Crystal & Space group & Case & Theory & Remark & Result \\
\hline
otherwise clean GaAs(110) & - & reaction AsH2* + H* → AsH* + H2(g) (elimination from an adsorbed fragment; the group's H leaves with the other site's H, and its As atom bonds to that site) at two bonded surface atoms (Ga-AsH2 and As-H), 1.35 nm² cell & ωB97M-V//r2SCAN+rVV10 & not checked against measurements & reaction energy to the separated products 0.75 eV \\
bare Pt(111) & - & N atom (in H3NSi3; bonded to 3 Si, and to Pt of the surface) of reacted trisilylamine (split into H3NSi3 (on Pt) and 6 × H (on Pt)), coverage 0.94 per nm² & r2SCAN+rVV10 & other products may be lower & d(N–Si) 1.80 Å; nitrogen–platinum bond distance to the surface 2.37 Å; vertical distance above the highest heavy atom of the adsorbate-free surface 2.2 Å \\
reaction of adsorbed CoCl2 with adsorbed hydrogen to form adsorbed CoCl and adsorbed HCl on Co/Si-terminated CoSi(100) carrying 15.4 preadsorbed H atoms per nm² & - & surface cell area 1.17 nm² & r2SCAN+rVV10//rev-vdW-DF2 & the same calculation in rev-vdW-DF2 missed its lab check on clean surfaces' barriers; the energy of spin polarization is rev-vdW-DF2's; no saddle, and the path may rise further; the slab's lower magnetic state isn't used & energy of the highest point on the proposed path relative to the reactants adsorbed separately 1.68 eV \\
cubic zirconium(III) nitride & Fm-3m, No. 225 & Cd-for-N substitution (Cd_N) & RPBE on r2SCAN geometries & not checked against measurements & Cd impurity formation energy, referenced to bulk Cd and N2 8.91 eV \\
thermal ALD of Cu on Cu(111) from Cu(P(CH3)3)Cp, then (CH3)3CNH2 & - & doses: 10 Pa for 2 s then 100 Pa for 10 s, with 5 s purges & a mean-field microkinetic model on r2SCAN+rVV10//rev-vdW-DF2 (worse than guessing on published processes) & this model missed its lab check; the precursor already loosens a ligand as it lands; the model has no sink for the precursor's carbon, so any that stays limits growth; no growth of Cu; that may be false, as this functional puts deposition too far uphill & net Cu GPC at 100 °C 0.00 atoms/nm² \\
otherwise clean Ge(001)-2×1 & - & reaction SiH2Cl* → SiH2* + Cl* (decomposition of an adsorbed fragment; the group's Cl moves to a surface Ge atom that is three or more bonds from its site, and its Si atom bonds to a surface Ge atom that is two bonds from its site) at the two atoms of one dimer (Ge-SiH2Cl and Sn-Cl), 2.56 nm² cell & transition-state theory on rev-vdW-DF2//r2SCAN+rVV10 & r2SCAN+rVV10 missed its lab check on barriers; a higher saddle may lie on the way; a lower path may exist; a state with two lone dangling bonds may have a lower, spin-polarized form; other bonds change too; the reference surface relaxed to a lower form & log10 of the rate coefficient for crossing the barrier, in s⁻¹, at 300 °C 2.7 \\
gaseous PdCpF & - & name: (cyclopentadienyl)fluoropalladium & G0W0@ωB97X-D3(BJ)//ωB97X-D3(BJ) & not checked against measurements; a ground state's spin is unsure & ionisation energy of occupied level 1, counted from the highest, degenerate levels grouped 8.3 eV; ionisation energy of occupied level 2, counted from the highest, degenerate levels grouped 9.6 eV; ionisation energy of occupied level 3, counted from the highest, degenerate levels grouped 10.0 eV; ionisation energy of occupied level 4, counted from the highest, degenerate levels grouped 10.2 eV; ionisation energy of occupied level 5, counted from the highest, degenerate levels grouped 10.2 eV; ionisation energy of occupied level 6, counted from the highest, degenerate levels grouped 10.5 eV \\
bare Ta(110) substrate & - & ordered monolayer of the thiol C12H23F3S (R-SH → RS* + ½ H2, R = 12,12,12-trifluorododecyl) & BEEF-vdW on rev-vdW-DF2 geometries & this kind of calculation missed its lab check & SAM packing density with the lowest energy per adsorbate (3.26 vs 3.72 vs 4.35) 3.26 molecules/nm² \\
wurtzite GaN & P63mc & Ca on Ga's site next to P on N's site, charge 0, spin 1/2, about C3v symmetry, nucleus: Ca with 4 N at 2.18 to 2.58 Å and 1 P at 2.61 Å, part of the defect, 2.61 Å from the atom with the most spin & DD-PBE0 on HSE06 geometries & the isotropic part lacks core polarization & A_iso(⁴³Ca) -18.8 MHz; anisotropic ⁴³Ca hyperfine constant b (A∥ = a + 2b) -5.62 MHz \\
a-In-Ga-O (cation ratio In:Ga = 1:2) & - & O atom (bonded to 3 In and 1 Ga at 2.02 to 2.32 Å), defect-free, melt-quenched sample 5 & HSE06 on r2SCAN geometries & such values missed their lab check; a learned potential made the glass; the sign means little, as η is near 1 & ¹⁷O QCC (C_Q) -2.21 MHz \\
reaction Ni(acac)2* → Ni(acac)* + acac* on Al/Ni-terminated NiAl(110) precovered with 21.9 Ni per nm² & - & 1.64 nm² cell, acac: acetylacetonate & RPBE//rev-vdW-DF2 & may include the slab's own magnetism; only an estimate, as no saddle converged & apparent activation energy relative to the gas-phase reactant 0.10 eV \\
[CrO2(OH)2](aq) + C2H2O4 ⇌ [CrO2(C2O4)(H2O)2](aq) & - & ligand, in any protonation state: oxalate & r2SCAN-D4/SMD//B3LYP-D4 with 12 explicit outer waters & not checked against measurements, and ωB97M-V/SMD's mean absolute error on binding constants is 2.5 log units; a species often fell apart among outer waters; a species may have a lower form & decimal logarithm of the equilibrium constant K at 25 °C -4.4 \\
Zn on Ti's site in amorphous Ti38B25N37 & - & mean over sites & r2SCAN meta-GGA & a learned potential made the glass & Bader partial charge of zinc 0.81 e; volume of the Bader basin of Zn 11.5 Å³; magnetic moment per Zn atom 0 μB; separation of the zinc atom from its closest neighbor 2.02 Å \\
cubic tantalum(IV) carbide & Fm-3m, No. 225 & Be diffusion via vacancies, occupying the Ta lattice site, associated with a missing Ta atom & RPBE on r2SCAN geometries & not checked against measurements; the lowest pair isn't fully relaxed & E_b(solute–vacancy), with E_b > 0 for attraction -0.09 eV \\
C vacancy near the interface of a SiO2 layer on 4H-SiC(11-20) & - & in 4H-SiC, 2.3 Å from interface 1, site coordinated by 4 Si & HSE06 hybrid DFT & one site in one model; the carrier is trapped on other atoms nearby; involves a charge that breaks a bond of the interface's own; this method missed its lab check & defect effective U parameter centered on charge state +1 1.05 eV; defect effective U parameter centered on charge state 0 1.03 eV; defect effective U parameter centered on charge state -1 0.76 eV \\
cubic scandium sesquioxide & Ia-3, No. 206 & vacancy on the Sc sublattice (V_Sc), 6-fold O-coordinated Sc site, mean distance 2.12 Å, total magnetic moment 1 μB for q = 0 and 0 μB for q = -1 & HSE06 hybrid DFT & one charge is never the lowest (negative U); such energies were too low in their lab check & vertical transition energy for radiative electron capture, initial charge state 0 2.11 eV; vertical electron photoionization energy of the defect in charge state -1 5.17 eV; vertical emission energy for radiative capture of a hole by the defect in charge state -1 0.54 eV; E_opt (vertical), hole photoionization to the valence band from charge 0 3.60 eV \\